Fe3NiCo2 (Cmmm) by PET-OMat-S (machine-learned potential) -> G$_{Hill}$ 56.48 GPa, Hill-averaged Young's modulus 152.7 GPa, polycrystalline Poisson's ratio ν (Hill average) 0.351, polycrystalline longitudinal elastic wave velocity v$_l$ 5.443 km/s, v$_t$ (polycrystal) 2.606 km/s, Θ$_D$ (elastic) 387.1 K
Ti$_2$TaVC$_2$ (No. 8) by PET-OMat-S (machine-learned potential) -> G$_{Hill}$ 50.54 GPa, Hill-averaged Young's modulus 138.2 GPa, polycrystalline Poisson's ratio ν (Hill average) 0.367, polycrystalline longitudinal elastic wave velocity v$_l$ 5.642 km/s, v$_t$ (polycrystal) 2.587 km/s, Θ$_D$ (elastic) 370.2 K
RuIrGa$_2$ (No. 123) by PET-OMAD-S (machine-learned potential) -> G$_{Hill}$ 91.57 GPa, Hill-averaged Young's modulus 240.6 GPa, highest zone-center phonon frequency of the computed cell 258.1 1/cm, mixing enthalpy with respect to Pm$\bar{3}$m IrGa and Pm$\bar{3}$m RuGa -54.56 meV atom⁻¹, polycrystalline Poisson's ratio ν (Hill average) 0.314, polycrystalline longitudinal elastic wave velocity v$_l$ 5.035 km/s
Pb6SSe5 (C2/m) by PET-OMat-S (machine-learned potential) -> G$_{Hill}$ 22.93 GPa, Hill-averaged Young's modulus 58.77 GPa, polycrystalline Poisson's ratio ν (Hill average) 0.282, polycrystalline longitudinal elastic wave velocity v$_l$ 3.104 km/s, v$_t$ (polycrystal) 1.712 km/s, Θ$_D$ (elastic) 183.7 K
BaTeWO$_6$ (No. 143) by DFT-PBEsol -> G$_{Hill}$ 19.19 GPa, Hill-averaged Young's modulus 51.03 GPa, elastic stiffness c11 109.8 GPa, elastic stiffness c12 80.96 GPa, elastic stiffness c13 27.17 GPa
BaTe (No. 194) by DFT-PBEsol -> G$_{Hill}$ 16.07 GPa, Hill-averaged Young's modulus 41.09 GPa, elastic stiffness c11 44.53 GPa, elastic stiffness c12 23.29 GPa, elastic stiffness c13 19.06 GPa
BaSr$_2$O$_3$ (No. 164) by DFT-r2SCAN -> G$_{Hill}$ 50.50 GPa, Hill-averaged Young's modulus 126.8 GPa, elastic stiffness c11 150.4 GPa, elastic stiffness c12 51.53 GPa, elastic stiffness c13 55.44 GPa
AlIn$_3$P$_4$ (No. 8) by DFT-PBEsol -> G$_{Hill}$ 34.27 GPa, Hill-averaged Young's modulus 88.60 GPa, highest zone-center phonon frequency of the computed cell 394.8 1/cm, mixing enthalpy with respect to P63mc InP and P63mc AlP 14.01 meV atom⁻¹, polycrystalline Poisson's ratio ν (Hill average) 0.293, empirical Vickers hardness estimate 5.175 GPa
BaSnV$_2$O$_8$ (No. 164) by BEEF-vdW -> G$_{Hill}$ 27.04 GPa, Hill-averaged Young's modulus 71.04 GPa, elastic stiffness c11 125.4 GPa, elastic stiffness c12 60.45 GPa, elastic stiffness c13 34.28 GPa
RbK3Ag4Se4 (I4mm) by DFT-PBEsol -> G$_{Hill}$ 13.74 GPa, Hill-averaged Young's modulus 35.56 GPa, highest zone-center phonon frequency of the computed cell 152.8 1/cm, mixing enthalpy with respect to P4/nmm KAgSe and P4/nmm RbAgSe 1.757 meV atom⁻¹, polycrystalline Poisson's ratio ν (Hill average) 0.294, polycrystalline longitudinal elastic wave velocity v$_l$ 3.032 km/s
ZrNbW$_2$N$_4$ (No. 25) by PET-OMat-S (machine-learned potential) -> G$_{Hill}$ 168.7 GPa, Hill-averaged Young's modulus 432.5 GPa, polycrystalline Poisson's ratio ν (Hill average) 0.282, polycrystalline longitudinal elastic wave velocity v$_l$ 6.890 km/s, v$_t$ (polycrystal) 3.797 km/s, Θ$_D$ (elastic) 570.3 K
YScAlN$_3$ (No. 156) by PET-OMAD-S (machine-learned potential) -> G$_{Hill}$ 117.5 GPa, Hill-averaged Young's modulus 293.9 GPa, elastic stiffness c11 363.1 GPa, elastic stiffness c12 129.2 GPa, elastic stiffness c13 91.46 GPa, elastic stiffness c33 415.6 GPa
Fr2TlInCl6 (Fm-3m) by PET-MAD-S 1.6+D3(BJ) (machine-learned potential) -> G$_{Hill}$ 8.25 GPa, Hill-averaged Young's modulus 22.10 GPa, elastic stiffness c11 51.16 GPa, elastic stiffness c12 8.74 GPa, elastic stiffness c44 3.84 GPa, polycrystalline Poisson's ratio ν (Hill average) 0.339
In3Al3P5Bi (Cm) by PET-OMat-S (machine-learned potential) -> G$_{Hill}$ 30.05 GPa, Hill-averaged Young's modulus 77.21 GPa, polycrystalline Poisson's ratio ν (Hill average) 0.285, polycrystalline longitudinal elastic wave velocity v$_l$ 4.811 km/s, v$_t$ (polycrystal) 2.640 km/s, Θ$_D$ (elastic) 298.4 K
Sc$_2$AlN$_3$ (No. 47) by DFT-PBEsol -> G$_{Hill}$ 167.5 GPa, Hill-averaged Young's modulus 401.4 GPa, polycrystalline Poisson's ratio ν (Hill average) 0.198, polycrystalline longitudinal elastic wave velocity v$_l$ 10.24 km/s, v$_t$ (polycrystal) 6.279 km/s
InAlO$_3$ (No. 194) by DFT (LDA) -> G$_{Hill}$ 96.18 GPa, Hill-averaged Young's modulus 250.8 GPa, elastic stiffness c11 321.1 GPa, elastic stiffness c12 167.8 GPa, elastic stiffness c13 149.3 GPa
KMg$_4$Bi$_3$ (No. 166) by DFT (LDA) -> G$_{Hill}$ 16.83 GPa, Hill-averaged Young's modulus 42.16 GPa, elastic stiffness c11 59.04 GPa, elastic stiffness c12 25.06 GPa, elastic stiffness c13 14.13 GPa, elastic stiffness c33 39.52 GPa
ScNb2Mn3 (P4/mmm) by PET-OMat-S (machine-learned potential) -> G$_{Hill}$ 62.47 GPa, Hill-averaged Young's modulus 164.1 GPa, elastic stiffness c11 279.1 GPa, elastic stiffness c12 88.30 GPa, elastic stiffness c13 79.39 GPa, elastic stiffness c33 267.6 GPa
ScAgPb (No. 216) by PET-MAD-S 1.6 (machine-learned potential) -> G$_{Hill}$ 27.96 GPa, Hill-averaged Young's modulus 73.88 GPa, elastic stiffness c11 90.45 GPa, elastic stiffness c12 58.08 GPa, elastic stiffness c44 40.32 GPa, polycrystalline Poisson's ratio ν (Hill average) 0.321
Nb3Cu (Cmmm) by PET-OMAD-S (machine-learned potential) -> G$_{Hill}$ 38.65 GPa, Hill-averaged Young's modulus 106.9 GPa, polycrystalline Poisson's ratio ν (Hill average) 0.383, polycrystalline longitudinal elastic wave velocity v$_l$ 4.814 km/s, v$_t$ (polycrystal) 2.094 km/s, Θ$_D$ (elastic) 278.7 K
MgAl$_2$B$_6$ (No. 166) by PET-OMAD-S (machine-learned potential) -> G$_{Hill}$ 123.0 GPa, Hill-averaged Young's modulus 294.0 GPa, highest zone-center phonon frequency of the computed cell 916.3 1/cm, mixing enthalpy with respect to P6/mmm AlB$_2$ and P6/mmm MgB$_2$ -27.66 meV atom⁻¹, polycrystalline Poisson's ratio ν (Hill average) 0.195
GaAlBi2 (I-42d) by DFT-PBEsol -> G$_{Hill}$ 21.24 GPa, Hill-averaged Young's modulus 54.61 GPa, elastic stiffness c11 62.13 GPa, elastic stiffness c12 32.44 GPa, elastic stiffness c13 32.65 GPa, elastic stiffness c33 61.96 GPa
Ta2NbRu6Pt3 (C2/m) by MACE-MPA-0 (machine-learned potential) -> G$_{Hill}$ 151.5 GPa, Hill-averaged Young's modulus 388.1 GPa, highest zone-center phonon frequency of the computed cell 220.7 1/cm, mixing enthalpy with respect to P4/mmm NbRu$_2$Pt and P4/mmm TaRu$_2$Pt -1.091 meV atom⁻¹, polycrystalline Poisson's ratio ν (Hill average) 0.281, polycrystalline longitudinal elastic wave velocity v$_l$ 5.759 km/s
Ag$_3$SbS$_2$Te$_2$ (No. 5) by DFT-PBEsol -> G$_{Hill}$ 11.00 GPa, Hill-averaged Young's modulus 29.76 GPa, highest zone-center phonon frequency of the computed cell 304.4 1/cm, polycrystalline Poisson's ratio ν (Hill average) 0.353, polycrystalline longitudinal elastic wave velocity v$_l$ 2.868 km/s, v$_t$ (polycrystal) 1.366 km/s
La4TeSe3S2 (Pm) by PET-OMat-S+D3(BJ) (machine-learned potential) -> G$_{Hill}$ 13.24 GPa, Hill-averaged Young's modulus 34.62 GPa, highest zone-center phonon frequency of the computed cell 216.3 1/cm, mixing enthalpy with respect to R$\bar{3}$m La$_2$Te$_2$S and R$\bar{3}$m La$_2$Se$_2$S 3.318 meV atom⁻¹, polycrystalline Poisson's ratio ν (Hill average) 0.308
Rb2SrSnPbSe4 (Cm) by PET-MAD-S 1.6 (machine-learned potential) -> G$_{Hill}$ 9.87 GPa, Hill-averaged Young's modulus 25.43 GPa, highest zone-center phonon frequency of the computed cell 197.7 1/cm, mixing enthalpy with respect to C2/m Rb$_2$SrSn$_2$Se$_4$ and C2/m Rb$_2$SrPb$_2$Se$_4$ -0.899 meV atom⁻¹, polycrystalline Poisson's ratio ν (Hill average) 0.288, polycrystalline longitudinal elastic wave velocity v$_l$ 2.614 km/s
K$_2$LuInO$_4$ (No. 10) by SevenNet-0 (machine-learned potential) -> G$_{Hill}$ 44.54 GPa, Hill-averaged Young's modulus 114.0 GPa, polycrystalline Poisson's ratio ν (Hill average) 0.279, polycrystalline longitudinal elastic wave velocity v$_l$ 4.987 km/s, v$_t$ (polycrystal) 2.760 km/s, Θ$_D$ (elastic) 368.5 K
CsTiO$_6$I (No. 149) by DFT-PBEsol -> G$_{Hill}$ 21.47 GPa, Hill-averaged Young's modulus 56.66 GPa, elastic stiffness c11 138.2 GPa, elastic stiffness c12 78.70 GPa, elastic stiffness c13 17.97 GPa
Zr$_2$VIn$_3$ (No. 166) by PET-OMat-S (machine-learned potential) -> G$_{Hill}$ 51.41 GPa, Hill-averaged Young's modulus 128.0 GPa, elastic stiffness c11 136.2 GPa, elastic stiffness c12 40.66 GPa, elastic stiffness c13 62.20 GPa, elastic stiffness c33 158.0 GPa
Ca$_2$AsF (No. 59) by SevenNet-l3i5 (machine-learned potential) -> G$_{Hill}$ 27.12 GPa, Hill-averaged Young's modulus 68.51 GPa, highest zone-center phonon frequency of the computed cell 271.1 1/cm, polycrystalline Poisson's ratio ν (Hill average) 0.263, polycrystalline longitudinal elastic wave velocity v$_l$ 5.186 km/s, v$_t$ (polycrystal) 2.940 km/s
ZrFe$_3$Co$_2$ (No. 44) by EAM (force field) -> G$_{Hill}$ 79.84 GPa, Hill-averaged Young's modulus 211.3 GPa, highest zone-center phonon frequency of the computed cell 462.4 1/cm, polycrystalline Poisson's ratio ν (Hill average) 0.324, polycrystalline longitudinal elastic wave velocity v$_l$ 6.084 km/s, v$_t$ (polycrystal) 3.107 km/s
MgCdZn$_2$Te$_3$S (No. 8) by SevenNet-0+D3(BJ) (machine-learned potential) -> G$_{Hill}$ 12.23 GPa, Hill-averaged Young's modulus 33.79 GPa, highest zone-center phonon frequency of the computed cell 321.1 1/cm, mixing enthalpy with respect to Cm MgCdZn$_2$S$_4$ and Cm MgCdZn$_2$Te$_4$ 34.21 meV atom⁻¹, polycrystalline Poisson's ratio ν (Hill average) 0.381, polycrystalline longitudinal elastic wave velocity v$_l$ 3.562 km/s